First-principles data

According to HSE06, GeSi2N4 in Imma has a calculated widest DOS gap near the Fermi level EF of 3.114 eV and a calculated E_LUMO − E_HOMO of 3.114 eV.
According to r2SCAN0, β-Si₃N₄ in #176 has a calculated widest DOS gap near the Fermi level EF of 6.918 eV and a calculated E_LUMO − E_HOMO of 6.918 eV. As measured, Si3N4 (amorphous) has a band gap of 5.0 eV (stoichiometric).
At the BLYP+D3(BJ) level, a neutral I vacancy (site 1 of 3) in NaAlI4 in Pnma (24-atom cell) (remark: doubtful) shows a calculated widest DOS gap near the Fermi level EF of 1.332 eV.
According to HSE06@PBE, NaLuO2 in I41/amd has a calculated widest DOS gap near the Fermi level EF of 5.881 eV and a calculated E_LUMO − E_HOMO of 5.881 eV.
At the LDA level, substitutional vanadium on the Ti site in BaTiO₃ in #221 (x_V = 14.3%) (remark: doubtful: the moment doesn't fit the electron count, so bands are partly filled on this k-mesh) shows a calculated widest DOS gap near the Fermi level EF of 1.532 eV and a calculated E_LUMO − E_HOMO of 0.000 eV. As measured, undoped BaTiO3 (Pm-3m) has a band gap of 3.41 eV (thermal gap from high-temperature equilibrium conductivity (above 600 C), conductivity minimum vs PO2).
According to r2SCAN, the neutral point defect Cuᵢ in MgCdZn₄O₆ in #146 (cell size N_atoms = 24) has a calculated widest DOS gap near the Fermi level EF of 0.304 eV and a calculated E_LUMO − E_HOMO of 0.000 eV.
According to rSCAN, the neutral point defect V(As) (next to 4 Ga) in Ga₄AlAs₅ in #82 (cell size N_atoms = 40) has a calculated widest DOS gap near the Fermi level EF of 0.819 eV and a calculated E_LUMO − E_HOMO of 0.000 eV. When Al0.2Ga0.8As (alloy, F-43m) is measured, the band gap is 1.76 eV (film, low temperature, -400 mV bias, photocurrent onset).
According to HSE06@PBE, GaAl₆As₇ in #8 has a calculated widest DOS gap near the Fermi level EF of 1.921 eV and a calculated E_LUMO − E_HOMO of 1.921 eV.
At the PBE0@PBE level, InGa₃S₆ in #146 shows a calculated widest DOS gap near the Fermi level EF of 1.812 eV and a calculated E_LUMO − E_HOMO of 1.812 eV.
According to LDA, Zn₄SeS₃ in #215 has a calculated widest DOS gap near the Fermi level EF of 1.586 eV and a calculated E_LUMO − E_HOMO of 1.586 eV.
According to PBE0@PBE, the point defect As(P) in high-temperature tetragonal NbPO₅ (substitution level 1/4) has a calculated widest DOS gap near the Fermi level EF of 6.034 eV and a calculated E_LUMO − E_HOMO of 6.034 eV.
According to PBEsol, the neutral point defect Al(Ga) (site 5 of 5) in Ga₅Al₃N₈ in #156 (cell size N_atoms = 48) has a calculated widest DOS gap near the Fermi level EF of 2.579 eV and a calculated E_LUMO − E_HOMO of 2.579 eV.
According to r2SCAN, BaSrTi2O6 in Imm2 has a calculated widest DOS gap near the Fermi level EF of 2.518 eV and a calculated E_LUMO − E_HOMO of 2.518 eV. Measurements on Ba0.5Sr0.5TiO3 (alloy, Pm-3m) find an optical gap of 3.96 eV (film).
According to PBE+D3, the point defect In(Cd) in hexagonal CdS (substitution level 1/18) has a calculated widest DOS gap near the Fermi level EF of 1.026 eV and a calculated E_LUMO − E_HOMO of 0.000 eV. Experimentally, undoped CdS (P63mc) has a band gap of 2.4 eV (295 K).
At the revPBE level, 9R-ZnS shows a calculated widest DOS gap near the Fermi level EF of 2.178 eV and a calculated E_LUMO − E_HOMO of 2.178 eV. In the lab, ZnS (cubic, F-43m) shows a band gap of 3.68 eV (298 K).
At the LDA level, Mg₄TeSe₃ in #215 shows a calculated widest DOS gap near the Fermi level EF of 1.946 eV and a calculated E_LUMO − E_HOMO of 1.946 eV.
At the HSE06@PBE level, the neutral point defect V(O) (site 1 of 4) in andalusite (Al₂SiO₅) (cell size N_atoms = 32) shows a calculated widest DOS gap near the Fermi level EF of 5.315 eV and a calculated E_LUMO − E_HOMO of 5.315 eV. Measurements on undoped Al2SiO5 (andalusite, Pnnm) find a band gap of 9.2 eV (300 K, normal-incidence specular reflectance).
At the PBE+D3(BJ) level, the point defect Br(S) (site 5 of 6) in W₃MoS₆Se₂ in #6 (substitution level 1/12) shows a calculated widest DOS gap near the Fermi level EF of 0.458 eV and a calculated E_LUMO − E_HOMO of 0.000 eV.
According to optB86b-vdW, the neutral point defect Hᵢ in Ga₈Se₇S in #1 (cell size N_atoms = 32) (remark: doubtful) has a calculated widest DOS gap near the Fermi level EF of 0.435 eV.
According to LDA, BaSrTiSnO₆ in #216 has a calculated widest DOS gap near the Fermi level EF of 3.220 eV and a calculated E_LUMO − E_HOMO of 3.220 eV.
According to PBE, the point defect Sn(Nb) in BNbO₄ in #141 (substitution level 1/6) has a calculated widest DOS gap near the Fermi level EF of 2.781 eV and a calculated E_LUMO − E_HOMO of 0.000 eV.
At the HSE06 level, the point defect N(O) (site 1 of 4) in HfZrSi₂O₈ in #115 (x_N = 12.5%) shows a calculated widest DOS gap near the Fermi level EF of 2.152 eV, a calculated E_LUMO − E_HOMO of 2.152 eV, a cell spin magnetic moment of 1 μ_B and a largest local magnetic moment (spin contribution) of 0.578 μ_B.
According to r2SCAN0, the point defect In(Si) (site 1 of 2) in Ge₃Si₃N₈ in #5 (substitution level 1/6) has a calculated widest DOS gap near the Fermi level EF of 3.705 eV, a calculated E_LUMO − E_HOMO of 0.000 eV, a cell spin magnetic moment of 1 μ_B and a largest local magnetic moment (spin contribution) of 0.137 μ_B.
According to PBE, a neutral K vacancy in K2TaNbO6 in Fm-3m (40-atom cell) has a calculated widest DOS gap near the Fermi level EF of 1.888 eV and a calculated E_LUMO − E_HOMO of 0.000 eV. Measurements on undoped KTa0.5Nb0.5O3 (alloy) find a band gap of 3.6 eV.